DFT results

Q: What does DFT (r2SCAN) give for Zn7Cu5La (space group Imm2)?
A: The interband imaginary permittivity ε″ at 0.5 eV is 157, the interband imaginary permittivity ε″ at 0.75 eV is 82, the interband imaginary permittivity ε″ at 1 eV is 38, the interband imaginary permittivity ε″ at 1.25 eV is 26, the interband imaginary permittivity ε″ at 1.5 eV is 20 and the interband imaginary permittivity ε″ at 2 eV is 18.

Task: estimate the DFT (r2SCAN) result for SnGaCa4N2 (space group Amm2).
Answer: interband imaginary permittivity ε″ at 3 eV 11 and interband imaginary permittivity ε″ at 5 eV 5.0

Q: What does DFT (r2SCAN) give for Al2Pd3Ca (space group P6/mmm)?
A: The interband imaginary permittivity ε″ at 0.5 eV is 45, the interband imaginary permittivity ε″ at 0.75 eV is 39, the interband imaginary permittivity ε″ at 1 eV is 47, the interband imaginary permittivity ε″ at 1.25 eV is 30, the interband imaginary permittivity ε″ at 1.5 eV is 20 and the interband imaginary permittivity ε″ at 2 eV is 11.

Q: What does DFT (r2SCAN) give for Cu9SrGe4 (space group I4/mcm)?
A: The interband imaginary permittivity ε″ at 0.5 eV is 36, the interband imaginary permittivity ε″ at 0.75 eV is 44, the interband imaginary permittivity ε″ at 1 eV is 51, the interband imaginary permittivity ε″ at 1.25 eV is 48, the interband imaginary permittivity ε″ at 1.5 eV is 37 and the interband imaginary permittivity ε″ at 2 eV is 30.

Q: What does DFT (r2SCAN) give for NiFe2Mo (space group P4/mmm)?
A: The interband imaginary permittivity ε″ at 0.5 eV is 40, the interband imaginary permittivity ε″ at 0.75 eV is 36, the interband imaginary permittivity ε″ at 1 eV is 47, the interband imaginary permittivity ε″ at 1.25 eV is 46, the interband imaginary permittivity ε″ at 1.5 eV is 46 and the interband imaginary permittivity ε″ at 2 eV is 45.

Q: What does DFT (r2SCAN) give for RuCaBa2O6 (space group Fm-3m)?
A: The interband imaginary permittivity ε″ at 0.5 eV is 1.3, the interband imaginary permittivity ε″ at 0.75 eV is 0.17, the interband imaginary permittivity ε″ at 1 eV is 0.15, the interband imaginary permittivity ε″ at 1.25 eV is 0.48, the interband imaginary permittivity ε″ at 1.5 eV is 0.88 and the interband imaginary permittivity ε″ at 2 eV is 4.3.

Q: What does DFT (r2SCAN) give for AlCuPdNi (space group I-4m2)?
A: The interband imaginary permittivity ε″ at 0.5 eV is 30, the interband imaginary permittivity ε″ at 0.75 eV is 18, the interband imaginary permittivity ε″ at 1 eV is 21, the interband imaginary permittivity ε″ at 1.25 eV is 21, the interband imaginary permittivity ε″ at 1.5 eV is 20 and the interband imaginary permittivity ε″ at 2 eV is 15.

Task: estimate the DFT (r2SCAN) result for NiCu5Ga2 (space group P4/mmm).
Answer: interband imaginary permittivity ε″ at 3 eV 9.1 and interband imaginary permittivity ε″ at 5 eV 8.8

Task: estimate the DFT (r2SCAN) result for Ni12Mg2P7 (space group P-3).
Answer: interband imaginary permittivity ε″ at 0.5 eV 65, interband imaginary permittivity ε″ at 0.75 eV 49, interband imaginary permittivity ε″ at 1 eV 35, interband imaginary permittivity ε″ at 1.25 eV 26, interband imaginary permittivity ε″ at 1.5 eV 21 and interband imaginary permittivity ε″ at 2 eV 17

Task: estimate the DFT (r2SCAN) result for SnNiHo (space group Pnma).
Answer: interband imaginary permittivity ε″ at 3 eV 12 and interband imaginary permittivity ε″ at 5 eV 9.0

Q: What does DFT (r2SCAN) give for Cu5Zr (space group F-43m)?
A: The interband imaginary permittivity ε″ at 0.5 eV is 54, the interband imaginary permittivity ε″ at 0.75 eV is 64, the interband imaginary permittivity ε″ at 1 eV is 42, the interband imaginary permittivity ε″ at 1.25 eV is 34, the interband imaginary permittivity ε″ at 1.5 eV is 36 and the interband imaginary permittivity ε″ at 2 eV is 25.

Task: estimate the DFT (r2SCAN) result for Al3Fe5 (space group Im-3m).
Answer: interband imaginary permittivity ε″ at 0.5 eV 92, interband imaginary permittivity ε″ at 0.75 eV 44, interband imaginary permittivity ε″ at 1 eV 22, interband imaginary permittivity ε″ at 1.25 eV 17, interband imaginary permittivity ε″ at 1.5 eV 13 and interband imaginary permittivity ε″ at 2 eV 12

Task: estimate the DFT (r2SCAN) result for NbPd9Ga2 (space group P4/mmm).
Answer: interband imaginary permittivity ε″ at 0.5 eV 30, interband imaginary permittivity ε″ at 0.75 eV 35, interband imaginary permittivity ε″ at 1 eV 45, interband imaginary permittivity ε″ at 1.25 eV 42, interband imaginary permittivity ε″ at 1.5 eV 42 and interband imaginary permittivity ε″ at 2 eV 39

Task: estimate the DFT (r2SCAN) result for Rh2Ni5V2 (space group P-1).
Answer: interband imaginary permittivity ε″ at 0.5 eV 158, interband imaginary permittivity ε″ at 0.75 eV 103, interband imaginary permittivity ε″ at 1 eV 69, interband imaginary permittivity ε″ at 1.25 eV 53, interband imaginary permittivity ε″ at 1.5 eV 45 and interband imaginary permittivity ε″ at 2 eV 39

Q: What does DFT (r2SCAN) give for AuSrBaGeSi2 (space group Fmmm)?
A: The interband imaginary permittivity ε″ at 0.5 eV is 13, the interband imaginary permittivity ε″ at 0.75 eV is 19, the interband imaginary permittivity ε″ at 1 eV is 16, the interband imaginary permittivity ε″ at 1.25 eV is 14, the interband imaginary permittivity ε″ at 1.5 eV is 15 and the interband imaginary permittivity ε″ at 2 eV is 15.

Q: What does DFT (r2SCAN) give for AlZnTi4O2 (space group P-6m2)?
A: The interband imaginary permittivity ε″ at 3 eV is 10 and the interband imaginary permittivity ε″ at 5 eV is 9.1.